Simulation summary

Crystal	Space group	Method	Computed energy band gap [eV]
YSc<sub>2</sub>In<sub>3</sub>Te<sub>4</sub>S<sub>2</sub>	C2, No. 5	LDA	0.6